Within r2SCAN meta-GGA, GeHg3Sr in I4mm is found to have a mass per unit volume of 9.90 g/cc, a crystal binding energy relative to isolated atoms of 1.73 eV per atom and a density of states at the Fermi level of 0.313 per eV per atom.
Within r2SCAN meta-GGA, CrCu2InSe4 in Pm is found to have a mass per unit volume of 6.12 g/cc, an energy above the convex hull of competing phases of 103 meV per atom and a crystal binding energy relative to isolated atoms of 3.46 eV per atom.
Within r2SCAN meta-GGA, AsCu3Ga4Se6 in R3 is found to have a mass per unit volume of 5.50 g/cc, an energy above the convex hull of competing phases of -2 meV per atom and a crystal binding energy relative to isolated atoms of 3.49 eV per atom.
sodium antimonite in P21 was studied in r2SCAN meta-GGA, where its mass per unit volume equals 4.65 g/cc and its energy above the convex hull of competing phases equals 32 meV per atom.